DFT results

Calculations on polar Pca2₁ ZrO₂ containing Y on 6.25% of cation sites together with compensating O-site vacancies on 1.56% of O sites ((001) film at -3% biaxial strain, one quasi-random Zr30Y2O63 cell, single domain, axis 1 the long one and 3 along the polarization as counted from fluorite) with DFT-PBEsol (remark: not checked against measurements; functionals disagree widely) yield a piezoelectric coefficient e33 of -0.50 C/m2.
Calculations on the etch step (*O)2(*S)SiF + HF(g) + HF(g) → (*O)(*S)SiF2 + *OH + HF(g) (HF breaking the Si-O back bond, with a second HF as the proton's relay; S in place of one of the site's O neighbours) on α-cristobalite SiO2(101) with 4.9 single silanols per nm² (1.63 nm² cell) with transition-state theory on r2SCAN+rVV10 (remark: this method missed its lab check on barriers; a higher saddle may lie on the way) yield a log10 of the kinetic constant in s⁻¹ for the adsorbed molecule passing over the barrier at 25 °C of -14.4, a log10 of the kinetic constant in s⁻¹ for the adsorbed molecule passing over the barrier at 250 °C of -3.2 and a log10 of the kinetic constant in s⁻¹ for the adsorbed molecule passing over the barrier at 600 °C of 2.7.
With r2SCAN+rVV10, we obtain for layered hexagonal (held flat) AlN with Ca on 16.7% of the cation sites and Si on 16.7% of the cation sites (stress-free, one quasi-random Al32Ca8Si8N48 cell) a Bader charge of Al (average) of 2.51 e, a Bader charge of Ca (average) of 1.39 e, a Bader charge of Si (average) of 3.09 e and a Bader charge of N (average) of -2.42 e.
Calculations on a free-standing (011) slab of polar orthorhombic (Pca21) Hf₀.₅Zr₀.₅O₂ with 8 cation layers (polar axis c, Hf and Zr in alternate planes, 1×2 cell, with 1 × (F⁻ added on the positive face and O replaced by F on the negative face) per 75 Å² cell) with PBEsol on r2SCAN+rVV10 geometries (remark: not checked against measurements) yield an E_rel of the parent crystal (reference: bulk monoclinic P21/c) of 55.2 meV per cation and a vacuum level difference between the polar faces (positive minus negative) of -0.20 eV.